DFT results

With PET-OMat-S (machine-learned potential), we obtain for tetragonal Mg4RuZn3 (P4/mmm) a bulk modulus of 58 GPa.

With PET-OMAD-S (machine-learned potential), we obtain for orthorhombic Ca3YTe4 (Cmmm) (remark: without LO-TO splitting) a highest zone-center phonon of 206 cm-1.

With HSE, we obtain for beta-tungsten monoboride (Cmcm) (-1.2% biaxial strain in the (001) plane) a density of states within about 0.2 eV of the Fermi level of 0.299 states/eV per atom, a mean Fermi velocity of 8.380 10⁵ m/s, an energy relative to the unstrained cell of 6.332 meV/atom and a mean in-plane stress, positive in tension of -8.316 GPa.

Calculations on monoclinic Lu2AlNbO7 (Cm) with GGA-PBEsol (remark: doubtful) yield a hole mass (harmonic mean over directions) of 3.138 m_e.

With r²SCAN, we obtain for orthorhombic Ba2ZnAl (Imm2) (-2.25% biaxial strain in the (100) plane) a lattice constant a of 4.127 Å, a lattice constant b of 5.651 Å, a lattice constant c of 10.87 Å, a density of 4.810 g/cm³ and a mean distance to the nearest neighbour of 3.005 Å.

With HSE03, we obtain for tetragonal CaLiBi (P4/nmm) a theoretical smallest direct gap of 1.250 eV.

With r²SCAN, we obtain for orthorhombic Ag2Te3 (Fdd2) (+5.4% shear strain between [001] and [100]) a mean distance to the nearest neighbour of 2.756 Å, a shortest distance from Te to its first shell of neighbours of 2.716 Å and a longest distance from Te to its first shell of neighbours of 3.295 Å.

Calculations on orthorhombic Tl2Ni3Se4 (Fmmm) (+3.6% shear strain between [010] and [100]) with SevenNet-0 (machine-learned potential) (remark: doubtful: it relaxed to a cell whose proportions differ from the given one's by over 8%) yield an energy relative to the unstrained cell of 0.258 meV/atom and a shear stress of 0.107 GPa.

With AM05, we obtain for HfZr2In (P4/mmm) (remark: doubtful) a mean Fermi velocity of 3.053 10⁵ m/s.

With r²SCAN50, we obtain for AlSeCl (Pmmn) a theoretical smallest direct gap of 4.809 eV and a median energy of the optical transitions of 10.68 eV.

Calculations on tetragonal MnFe2Ni (P4/mmm) with OFR2 (remark: doubtful: it includes the strain energy of another functional's geometry) yield a formation energy of 0.03 eV/atom.

With GAM, we obtain for AuCuBr6 (R-3) (-2% biaxial strain in the (0001) plane) an energy relative to the unstrained cell of 1.441 meV/atom and a mean in-plane stress, positive in tension of -0.276 GPa.

Calculations on triclinic SrAg2SiO3Se (P1) with TASK yield a theoretical smallest direct gap of 2.149 eV.

With rMS-RPBEl, we obtain for trigonal Ti9Al3C2N (P-3m1) (-1.2% biaxial strain in the (10-10) plane) a density of states within about 0.4 eV of the Fermi level of 0.744 states/eV per atom.

With PET-OMat-S (machine-learned potential), we obtain for triclinic LuSeO3F (P-1) (-1.5% biaxial strain in the (001) plane, other dimensions held) (remark: doubtful) an energy relative to the unstrained cell of 4.399 meV/atom and a mean in-plane stress, positive in tension of -2.950 GPa.

Calculations on B2 MnPd with MS1 (remark: not the ground state; doubtful) yield a mean Fermi velocity of 5.393 10⁵ m/s.